{"formula": "amorphous gallium zinc oxide (1:2 Ga:Zn) with one O replaced by N", "case": "O site originally coordinated by two Ga at 1.89 and 1.95 Å and two Zn at 2.09 and 2.15 Å", "xc": "DFT-HSE06", "remark": "a learned potential made the glass; not checked against measurements, and a related check on crystals missed; a single hole may be bound too weakly; one site in one model; may include the glass's own relaxation", "donor ionization energy (0/+) [eV]": 0.61, "acceptor level (−/0) below Ec [eV]": 1.20, "donor level (0/+) above Ev [eV]": 2.18, "acceptor ionization energy (−/0) [eV]": 1.59}
{"formula": "clean Pd(111)", "case": "surface Pd atom (bonded to H and 9 Pd, and to Si of the adsorbate; 0.1 Å above the adsorbate-free surface's top heavy atom; one of 6 alike) beside reacted trisilylamine (split into H6NSi3 (on Pd) and 3 × H (on Pd)), adsorbate coverage of 0.95 per nm²", "xc": "r2SCAN on r2SCAN+rVV10 geometries", "remark": "other products may be lower", "Pd Bader charge (ground state) [e]": -0.31, "QTAIM charge of Pd in the presence of the core hole, including the hole's charge [e]": -0.03, "spread of the Pd 3d5/2 initial-state shifts across like atoms (highest minus lowest) [eV]": 0.14}
{"formula": "clean Pt(111)", "case": "Cl atom (bonded to Mo, and to Pt of the surface; Cl-Mo 2.73 Å, Cl-surface Pt 2.34 Å) of intact adsorbed MoO2Cl2, adsorbate coverage of 0.94 per nm²", "xc": "r2SCAN ΔSCF on r2SCAN+rVV10 geometries", "remark": "its lab check passed, but had no case like this; partly dissociated, with a bond stretched by over 18%", "Cl 2p3/2 binding energy (referenced to the Fermi level, calibrated to one measured line) [eV]": 197.43}
{"formula": "CaF2", "sg": "Fm-3m", "case": "Y on Ca's site, net spin 1 μB at charge 0 and 0 μB at charge -1, in a metastable form at charge 0", "xc": "DD-r2SCAN + one-dimensional multiphonon theory with HSE06 coupling", "remark": "one charge is never the lowest (negative U); a lower electronic state was found; such values missed their lab check badly, and real capture can be far faster", "electron-capture cross section of the 0 charge state at 300 K, direct multiphonon process [cm²]": 5.3e-14}
{"formula": "the reaction Cu(hfac)(cod)* → Cu(cyclo[CCH2CH2CHCHCH2CH2CH])(hfac)* + H* on Al-terminated θ-CuAl2(001) precovered with 3.8 C2H5 per nm²", "case": "1.83 nm² cell, cod: 1,5-cyclooctadiene, hfac: hexafluoroacetylacetonate", "xc": "RPBE//rev-vdW-DF2", "remark": "the layer rearranges into a higher form than its reference, and a lower one may exist; an adsorbed state may be short-lived; it may split as it lands; the barrier may be too high, as the path starts above the reactants' lowest state; the surface itself rearranges; the reactant is unbound in this method, so this means little", "ETS − EIS, with the adsorbed reactant as initial state [eV]": 1.93}
{"formula": "bare β-Ga2O3(010)", "case": "surface Ga atom (bonded to 4 O; level with the adsorbate-free surface's top heavy atom; one of 2 alike) beside intact adsorbed HCOOH, coverage 0.73 per nm²", "xc": "PBEsol ΔSCF on r2SCAN+rVV10 geometries", "remark": "its lab check passed, but had no case like this; the surface is metastable, as it has a lower form; its calibration, in a metal, may not carry over; at best metastable, as a reacted form is lower; a bond of the surface opens", "Ga 2p3/2 binding energy (referenced to the vacuum level of the adsorbate-free surface, calibrated to one measured line) [eV]": 1123.00}
{"formula": "wurtzite GaN", "sg": "P63mc", "case": "interstitial Au, charge 0, spin 1/2, about C1 symmetry, nucleus: N with 4 Ga at 1.90 to 1.96 Å, 1.9 Å from the atom with the most spin", "xc": "DFT-HSE06", "isotropic part of the nitrogen-14 hyperfine tensor [MHz]": 26.5, "¹⁴N dipolar HFCC A_dip (A∥ = A_iso + 2A_dip) [MHz]": 3.52, "quadrupolar coupling constant CQ for nitrogen-14 [MHz]": -1.19, "asymmetry parameter η": 0.68, "Voronoi spin population of the atom [electrons]": 0.071, "local s-channel spin population (PAW-sphere projection) [electrons]": 0.009}
{"formula": "second intermediate in the aqueous cleavage of the Si-C bond of SiF3-CH2SiH3 (a cluster model of SiC or SiCO) by NH2O⁻", "case": "3 further explicit waters, etchant at 1 mol/L, associative path; at this point: adduct", "xc": "B3LYP-D4/C-PCM", "Si–C(leaving group) distance [Å]": 1.904}
{"formula": "the aqueous cleavage of the Ti-O bond of Ti(OH)3-OSi(OH)3 (a cluster model of a silicate of Ti) by HF2⁻", "case": "3 further explicit waters, etchant at 1 mol/L, a path on which the metal first binds the new group", "xc": "r2SCAN-D4/SMD//B3LYP-D4", "remark": "this method missed its lab check; the metal has fewer neighbors than in many solids, so may react far more easily than its film; the metal may hold too few waters; ωB97M-V's barriers on metals are below measured ones; forms with a further bridge, which can be much lower, were left out", "Gibbs energy of activation at 25 °C taken as the largest increase from the reactants or any preceding minimum [kJ mol⁻¹]": 32.7, "log10 of the reaction rate per bond in 1/s from the Eyring equation at 25 °C with 1 M etchant": 7.1}
{"formula": "zinc-blende GaAs", "sg": "F4̄3m", "case": "(As_Ga–B_Ga) defect complex, lowest-energy configuration for each charge state", "xc": "DFT-r2SCAN", "relaxation volume in charge state 0 [Å³]": -11.3, "min. slope of formation energy vs. (001) biaxial tensile strain across orientational variants of the defect, charge 0 [meV/%]": 15, "upper bound over defect orientations of the formation energy change per unit tensile biaxial strain in the (001) plane, defect charge 0 [meV/%]": 80, "lowest slope of formation energy vs. tensile strain among defect orientations, uniaxial stress along [110], charge 0 [meV/%]": -50, "highest slope of formation energy vs. tensile strain among defect orientations, uniaxial stress along [110], charge 0 [meV/%]": 64}
{"formula": "W(NtBu)2(NMe2)2 adsorbed on bare Ta(110)", "case": "coverage 0.81 per nm², reacted: split into WC10H24N3 (on Ta), C2H4N (on Ta) and 2 × H (on Ta), 1 W-N and 2 C-H bonds opened", "xc": "vdW-DF2", "remark": "the same calculation in r2SCAN+rVV10 missed its lab check; other products may be lower", "reaction energy for chemisorption from the gas, with reaction at the surface (negative = exothermic) [eV]": -4.88}
{"formula": "zinc-blende BP", "sg": "F-43m", "case": "interstitial Ni, charge +1, 1 unpaired electron", "xc": "DFT-r2SCAN", "Ni-B bond length (4 nearest B atoms) [Å]": 2.05, "Ni-P bond length (2 nearest P atoms) [Å]": 2.33, "interatomic distance r(Ni–P) to the 3rd through 6th closest P atoms [Å]": 2.34}